compound; symmetry; system; functional; remark; result
GaSb; -; (110) slab, thickness of about 13 Å, with substitution of the outermost Sb by As; rSCAN; -; theoretical minimum direct energy gap 0.650 eV
(010) MoW2 surface; #69; thickness t = 11.1 Å; DFT-LDA; -; workfunction 4.63 eV
(11-20) Ag3In surface; #187; thickness t = 7.7 Å; GGA-PBE; -; "mean NN distance 2.860 Å; vertical distance between the film's topmost and bottommost nuclei 6.990 Å; minimum atomic pair distance r_min 2.790 Å"
HfSTe; #156; isolated sheet, 1L; PBE+D3(BJ); doubtful; workfunction 4.59 eV
In8AlGaSb10; Cm; -; GGA-PBE; -; atomic volume 34.8 A^3/atom
Co2GeNiSi2Ti3; #6; -; vdW-DF-cx; doubtful: it includes the strain energy of another functional's geometry; ΔH_mix relative to Ti3Co2NiSi3 (Amm2) and Ti3Co2NiGe3 (Amm2) -8.333 meV/atom
ordered Ta0.5Nb0.5MoO4; #2; -; PET-OMat-S (machine-learned potential); -; atomic volume 11.4 A^3/atom
ordered Hf0.5Zr0.25Ti0.25O2; #82; -; SCAN; -; atomic volume 10.8 A^3/atom